Simulation summary

Compound, System, Functional, Remark, Isotropic component of the tin-119 hyperfine tensor [MHz], ¹¹⁹Sn dipolar hyperfine coupling T (A∥ = a_iso + 2T) [MHz]
rutile SnO2, "pair made of a vacant O site and an Al dopant on a Sn site, charge +2, spin 1/2, about Cs symmetry, nucleus: Sn with 6 O at 2.02 to 2.24 Å, 2.24 Å from the atom with the most spin", PBEsol on HSE06 geometries, the isotropic part lacks core polarization, 137, 4.34